HISS + one-dimensional multiphonon theory with HSE06 coupling gives the C_Si–v_N complex in β-silicon nitride (P6_3/m) (N sublattice position coordinated by 3 Si atoms, mean separation 1.74 Å, total spin magnetization 0 μB (charge state -1), 1 μB (charge state -2), metastable state of the -1 defect) (remark: depends on where the coupling is taken; such values missed their lab check badly, and real capture can be far faster) a direct multiphonon capture cross-section at 300 K (electron capture at charge -1) of 2.5e-21 cm².
LAK on r2SCAN geometries predicts that InAlP2 (P-4m2) with Be on 6.25% of the In sites (6.8×10²⁰ cm⁻³) (ordered alloy, periodic array of neutral dopants, at the undoped r2SCAN lattice, no spin-orbit coupling) (remark: the same calculation in HSE06 missed its lab check) has a calculated change in the band gap on doping (between the host-like band edges) of 0.012 eV.
rev-vdW-DF2 gives the band of the O-H stretch of OH bonded to Ga and In (2 modes per cell) at the reacting site before the step O-H* + O-AlCl2* → (O)2AlCl* + HCl (earlier: AlCl3 monomer binds at O-H and loses Cl as HCl) on amorphous InGaZnO4 with 6.9 OH per nm² (1.2 nm² cell) (remark: such values missed their lab check in r2SCAN+rVV10; one small patch, and a learned potential made the glass; other bonds also changed, which the equation doesn't show) a harmonic wavenumber (intensity-weighted mean) of 3623 cm-1.
HSE06 on r2SCAN geometries predicts that an O atom (bonded to 3 In; 2.35 Å from the defect) at an O vacancy (charge +2; the missing O was bonded to 4 In; nearest metals In at 2.1 Å, In at 2.3 Å, In at 2.5 Å, In at 2.6 Å and In at 3.3 Å) in amorphous ternary oxide containing indium and zinc in a mole ratio of 2 to 1 (remark: such values missed their lab check; a learned potential made the glass) has a quadrupole coupling C_Q of ¹⁷O of 5.24 MHz.
r2SCAN on HSE06 geometries gives the Hf_Al–O_N complex in AlN (aluminum nitride) (charge +1, spin 1/2, about C1 symmetry, nucleus: N with 4 Al at 1.88 to 1.89 Å, 3.55 Å from the atom with the most spin) (remark: in a test radical the isotropic part was over 25% off the all-electron value) an isotropic ¹⁴N hyperfine coupling a of 31.3 MHz and an axial ¹⁴N hyperfine coupling b (A∥ = a + 2b) of 2.55 MHz.
harmonic transition-state theory on RPBE//rev-vdW-DF2 gives the surface dissociation step CH3C(C)NH2* + * → CH2C(C)NH2* + H* on Co/Si-terminated CoSi2(110) (remark: the barrier may be too low, as DFT didn't follow the whole path) a log10 of the forward rate constant in s⁻¹ (200 °C) of -2.4, a log10 of the forward rate constant in s⁻¹ (300 °C) of -0.1, a log10 of the forward rate constant in s⁻¹ (400 °C) of 1.6 and a log10 of the backward rate constant in s⁻¹ (300 °C, per site at unit coverages) of 10.4.
hybrid DFT (HSE06) gives As_i in stibnite antimony(III) sulfide (remark: a lower state may be missing; this method missed its lab check) a transition level above valence band (+3/+1) of 0.87 eV, a transition level below conduction band (+3/+1) of 0.96 eV, a transition level above valence band (+1/-1) of 1.19 eV, a transition level below conduction band (+1/-1) of 0.65 eV, a transition level above valence band (-1/-3) of 1.42 eV and a transition level below conduction band (-1/-3) of 0.42 eV.
DFT (r2SCAN) predicts that Zn2SnO4 (P4122) with a 3.12% Ti fraction on the Zn sublattice (7.7×10²⁰ cm⁻³) (neutral periodic dopants (6 O neighbours), undoped r2SCAN lattice) (remark: not checked against measurements) has a mean linear lattice strain if the cell were freed of 0.175 %, a lattice strain along c if the cell were freed of 0.114 %, a lattice strain perpendicular to c if the cell were freed of 0.205 %, a linear lattice strain per dopant density of 2.26 Å³ and a calculated change in the band gap from the dopants' lattice strain alone of -0.020 eV.
RPBE//rev-vdW-DF2 gives C2* → 2 C* on the Ir(100) surface an activation barrier from the adsorbed reactant of 1.15 eV.
DFT (r2SCAN) gives the O_As–v_As complex in GaAs (gallium(III) arsenide) (overall spin moment 0 μB when the defect charge is 0, 1 μB when it is -1) (remark: one charge is never the lowest (negative U); the same atoms are lower as another defect; from an extrapolated curve; such barriers missed their lab check, and real ones can be far lower) a classical capture barrier from the configuration-coordinate curves (hole capture at charge -1) of 0.38 eV.
HSE06 on r2SCAN geometries predicts that a Zn atom (bonded to 4 O at 1.96 to 2.08 Å) in amorphous multicomponent oxide with In, Ga and Zn cations in a mole ratio of 2:3:1 (defect-free, melt-quenched sample 6) (remark: such values missed their lab check; a learned potential made the glass) has a quadrupole coupling C_Q of ⁶⁷Zn of -19.7 MHz.
r2SCAN+rVV10 predicts that a free-standing (100) film of 6 cation layers cut from cubic (fluorite, Fm-3m) CeO2 (with 1 HCl taken up on each face per 29 Å² cell) (remark: the same calculation in HSE06 missed its lab check; sensitive to the arrangement of H; the k-mesh can miss a band edge) has an ionisation energy (from the bulk band edge, mean of both faces) of 8.22 eV.